Crystal  Symmetry  Method  Remark  Result
rhombohedral Hf3Co8Pd  R3m  r2SCAN meta-GGA  -  C11 271 GPa; C12 143 GPa; C13 126 GPa; C33 301 GPa; C44 46.6 GPa; C14 -9.0 GPa
monoclinic Ba2InTaS6  P21/c  r²SCAN+rVV10  -  C44 36.7 GPa; C55 34.2 GPa; C66 28.1 GPa; C15 -1.6 GPa; C25 -0.5 GPa; C35 -0.5 GPa
rhombohedral Cu6RhF12  R-3  r2SCAN meta-GGA  -  C15 -4.1 GPa
cubic TaWCrMn  F-43m  r2SCAN meta-GGA  -  C11 531 GPa; C12 148 GPa; C44 103 GPa
monoclinic MoAl3  C2/m  r2SCAN meta-GGA  -  C44 128 GPa; C55 93.6 GPa; C66 132 GPa; C15 1.4 GPa; C25 -0.5 GPa; C35 -23.4 GPa
monoclinic TiCoP  P21/m  r2SCAN meta-GGA  -  C46 3.9 GPa
monoclinic In2S3  C2/m  r2SCAN meta-GGA  -  C11 73.2 GPa; C12 50.6 GPa; C13 47.1 GPa; C22 119 GPa; C23 28.3 GPa; C33 107 GPa
triclinic MnSb2F12  P-1  r²SCAN+U+rVV10  -  C45 -2.9 GPa; C46 -4.4 GPa; C56 3.4 GPa
CrPd9Sn2  P4/mmm  r2SCAN meta-GGA  -  C11 206 GPa; C12 151 GPa; C13 142 GPa; C33 214 GPa; C44 75.1 GPa; C66 74.7 GPa
monoclinic Sr3CuSb2O9  C2/m  r2SCAN meta-GGA  elastically unstable  C46 69.5 GPa
monoclinic BiNbSe  C2/m  r2SCAN meta-GGA  -  C46 -2.1 GPa
monoclinic K2Ru(SO4)2·6H2O  P21/c  r2SCAN meta-GGA  -  C44 10.6 GPa; C55 13.9 GPa; C66 9.5 GPa; C15 -5.3 GPa; C25 1.1 GPa; C35 0.2 GPa
monoclinic Y3Pt2Ga4  C2/m  r2SCAN meta-GGA  -  C46 -4.6 GPa
monoclinic La2ZnAl2  C2/m  r2SCAN meta-GGA  -  C46 -1.1 GPa
BaPd2F6  I4/mmm  r2SCAN meta-GGA  -  C11 142 GPa; C12 45.3 GPa; C13 41.8 GPa; C33 140 GPa; C44 14.0 GPa; C66 12.5 GPa
monoclinic TeSe2  P21  r²SCAN+rVV10  -  C46 1.7 GPa